First-principles data

At the HSE06 level, N-on-O substitutional defect near the amorphous HfO2/amorphous InGaZn4O7 heterointerface (a-InGaZn4O7 side, 1.9 Å from interface 2, local coordination 1 Ga + 1 In + 2 Zn) (remark: one site in one model; this method missed its lab check) shows an isotropic N-14 hyperfine coupling constant of the atom with the largest spin density, charge state +4 of 46.9 MHz.

At the HSE06 level, N on O's site near the interface of Al2O3 on Al0.25Ga0.75N(0001) (4.7 Å into the amorphous Al2O3 from interface 1, the Ga face, (0001), of Al0.25Ga0.75N against Al2O3, at a site bonded to 3 Al) (remark: one site in one model; this method missed its lab check) shows an isotropic N-14 hyperfine coupling constant of the atom with the largest spin density, charge state 0 of 22.1 MHz.